Computed values

[hybrid DFT (HSE06)] Nb₂W₂Mo (space group Fmm2, orthorhombic), (110) facet, slab thickness = 7.8 Å (remark: doubtful: it includes the strain energy of another functional's geometry): surface energy = 3.35 J/m²
[DFT (PBEsol)] RuN2 (space group Pnnm), (001) surface, 4.0 Å film: surface energy = 1.89 J/m²
[r²SCAN+rVV10] TaRu₂In (space group P4/mmm, tetragonal), (110) facet, slab thickness = 4.5 Å: surface energy = 2.38 J/m²
[hybrid DFT (HSE06)] MoAs (space group P6̄m2, hexagonal), (112̄0) facet, slab thickness = 6.6 Å (remark: doubtful: it includes the strain energy of another functional's geometry): surface energy = 2.12 J/m²